Computed values

We ran MACE-MPA-0 (machine-learned potential) on IrPt₄ (space group I4/m, tetragonal) and found that its softest optical mode frequency at q = 0 (negative if unstable) is 86.44 1/cm. When MnPt₃ (space group Pm3̄m, cubic) (keeping the MnFe₃ lattice) is calculated with PBEsol, the softest optical mode frequency at q = 0 (negative if unstable) is 239.7 1/cm. When Cs₂Pb₂I₂Cl₃Br (space group Amm2, orthorhombic) (shear strain of +3.6% between the [100] and [001] directions) is calculated with PET-OMat-S (machine-learned potential), the softest optical mode frequency at q = 0 (negative if unstable) is 19.68 1/cm. When YTiPtPd (space group F4̄3m, cubic) is calculated with MACE-MPA-0 (machine-learned potential), the softest optical mode frequency at q = 0 (negative if unstable) is 39.85 1/cm.